Simulation summary

[scalar-relativistic r2SCAN] an isolated pair of neutral V and W atoms, lowest electronic state found: highest occupied orbital energy (0.3 Å apart) = -5.35 eV, highest occupied orbital energy (0.35 Å apart) = -4.86 eV, highest occupied orbital energy (0.4 Å apart) = -4.98 eV, highest occupied orbital energy (0.45 Å apart) = -2.62 eV, highest occupied orbital energy (0.5 Å apart) = -2.78 eV, highest occupied orbital energy (0.6 Å apart) = -2.28 eV
[scalar-relativistic r2SCAN] single gas-phase pair of neutral Mn and Zr atoms, lowest electronic state found: highest occupied orbital energy (0.25 Å apart) = -4.16 eV, highest occupied orbital energy (0.3 Å apart) = -5.16 eV, highest occupied orbital energy (0.35 Å apart) = -5.55 eV, highest occupied orbital energy (0.4 Å apart) = -4.70 eV, highest occupied orbital energy (0.45 Å apart) = -4.83 eV, highest occupied orbital energy (0.5 Å apart) = -3.94 eV
[scalar-relativistic r2SCAN] an isolated pair of neutral Fe and W atoms, lowest electronic state found: highest occupied orbital energy (0.3 Å apart) = -5.46 eV, highest occupied orbital energy (0.35 Å apart) = -6.30 eV, highest occupied orbital energy (0.4 Å apart) = -5.59 eV, highest occupied orbital energy (0.45 Å apart) = -4.53 eV, highest occupied orbital energy (0.5 Å apart) = -4.24 eV, highest occupied orbital energy (0.6 Å apart) = -3.14 eV
[scalar-relativistic r2SCAN] an isolated pair of neutral Ne and Nb atoms, lowest electronic state found: highest occupied orbital energy (1.8 Å apart) = -3.21 eV, highest occupied orbital energy (2 Å apart) = -3.29 eV, highest occupied orbital energy (2.2 Å apart) = -3.37 eV, highest occupied orbital energy (2.4 Å apart) = -3.45 eV, highest occupied orbital energy (2.6 Å apart) = -3.51 eV
[scalar-relativistic r2SCAN] an isolated pair of neutral Ar and Au atoms, lowest electronic state found: highest occupied orbital energy (0.7 Å apart) = -2.98 eV, highest occupied orbital energy (0.8 Å apart) = -3.41 eV, highest occupied orbital energy (0.9 Å apart) = -3.51 eV, highest occupied orbital energy (1 Å apart) = -3.59 eV, highest occupied orbital energy (1.1 Å apart) = -3.65 eV, highest occupied orbital energy (1.2 Å apart) = -3.70 eV
[scalar-relativistic r2SCAN] single gas-phase pair of neutral Cs and W atoms, lowest electronic state found: highest occupied orbital energy (0.4 Å apart) = -2.75 eV, highest occupied orbital energy (0.45 Å apart) = -5.26 eV, highest occupied orbital energy (0.5 Å apart) = -3.73 eV, highest occupied orbital energy (0.6 Å apart) = -1.94 eV, highest occupied orbital energy (0.7 Å apart) = -3.42 eV, highest occupied orbital energy (0.8 Å apart) = -3.61 eV
[scalar-relativistic r2SCAN] single gas-phase pair of neutral B and Cs atoms, lowest electronic state found: highest occupied orbital energy (1.2 Å apart) = -3.58 eV, highest occupied orbital energy (1.3 Å apart) = -3.52 eV, highest occupied orbital energy (1.4 Å apart) = -3.49 eV, highest occupied orbital energy (1.5 Å apart) = -3.52 eV, highest occupied orbital energy (1.6 Å apart) = -3.66 eV, highest occupied orbital energy (1.8 Å apart) = -3.77 eV
[scalar-relativistic r2SCAN] single gas-phase pair of neutral Ne and Mg atoms, lowest electronic state found: highest occupied orbital energy (0.1 Å apart) = -2.06 eV, highest occupied orbital energy (0.125 Å apart) = -1.89 eV, highest occupied orbital energy (0.15 Å apart) = -3.53 eV, highest occupied orbital energy (0.2 Å apart) = -8.68 eV, highest occupied orbital energy (0.25 Å apart) = -7.72 eV, highest occupied orbital energy (0.3 Å apart) = -6.37 eV
[scalar-relativistic r2SCAN] an isolated pair of neutral Na and Cr atoms, lowest electronic state found: highest occupied orbital energy (1.6 Å apart) = -3.86 eV, highest occupied orbital energy (1.8 Å apart) = -3.67 eV, highest occupied orbital energy (2 Å apart) = -3.57 eV, highest occupied orbital energy (2.2 Å apart) = -3.51 eV, highest occupied orbital energy (2.4 Å apart) = -3.47 eV, highest occupied orbital energy (2.6 Å apart) = -3.45 eV
[scalar-relativistic r2SCAN] single gas-phase pair of neutral Be and Na atoms, lowest electronic state found: highest occupied orbital energy (0.25 Å apart) = -5.43 eV, highest occupied orbital energy (0.3 Å apart) = -5.38 eV, highest occupied orbital energy (0.35 Å apart) = -4.33 eV, highest occupied orbital energy (0.4 Å apart) = -3.50 eV, highest occupied orbital energy (0.45 Å apart) = -3.20 eV, highest occupied orbital energy (0.5 Å apart) = -3.11 eV
[scalar-relativistic r2SCAN] single gas-phase pair of neutral O and Ir atoms, lowest electronic state found: highest occupied orbital energy (1.1 Å apart) = -3.49 eV, highest occupied orbital energy (1.2 Å apart) = -4.00 eV, highest occupied orbital energy (1.3 Å apart) = -4.65 eV, highest occupied orbital energy (1.4 Å apart) = -5.30 eV, highest occupied orbital energy (1.5 Å apart) = -5.85 eV
[scalar-relativistic r2SCAN] single gas-phase pair of neutral C and Al atoms, lowest electronic state found: highest occupied orbital energy (0.07 Å apart) = -2.16 eV, highest occupied orbital energy (0.1 Å apart) = -2.10 eV, highest occupied orbital energy (0.125 Å apart) = -1.93 eV, highest occupied orbital energy (0.15 Å apart) = -2.04 eV, highest occupied orbital energy (0.2 Å apart) = -9.50 eV, highest occupied orbital energy (0.25 Å apart) = -7.72 eV
[scalar-relativistic r2SCAN] single gas-phase pair of neutral Na and Sr atoms, lowest electronic state found: highest occupied orbital energy (0.2 Å apart) = -4.51 eV, highest occupied orbital energy (0.25 Å apart) = -3.61 eV, highest occupied orbital energy (0.3 Å apart) = -4.72 eV, highest occupied orbital energy (0.35 Å apart) = -4.10 eV, highest occupied orbital energy (0.4 Å apart) = -3.82 eV, highest occupied orbital energy (0.45 Å apart) = -3.58 eV
[scalar-relativistic r2SCAN] an isolated pair of neutral O and Tl atoms, lowest electronic state found: highest occupied orbital energy (1.8 Å apart) = -6.48 eV
[scalar-relativistic r2SCAN] single gas-phase pair of neutral Cr and As atoms, lowest electronic state found: highest occupied orbital energy (0.6 Å apart) = -4.40 eV, highest occupied orbital energy (0.7 Å apart) = -4.14 eV, highest occupied orbital energy (0.8 Å apart) = -3.80 eV, highest occupied orbital energy (0.9 Å apart) = -3.70 eV, highest occupied orbital energy (1 Å apart) = -3.79 eV, highest occupied orbital energy (1.1 Å apart) = -3.64 eV
[scalar-relativistic r2SCAN] single gas-phase pair of neutral Se and Ir atoms, lowest electronic state found: highest occupied orbital energy (0.35 Å apart) = -3.48 eV, highest occupied orbital energy (0.4 Å apart) = -4.04 eV, highest occupied orbital energy (0.45 Å apart) = -4.69 eV, highest occupied orbital energy (0.5 Å apart) = -4.49 eV, highest occupied orbital energy (0.6 Å apart) = -4.39 eV, highest occupied orbital energy (0.7 Å apart) = -4.55 eV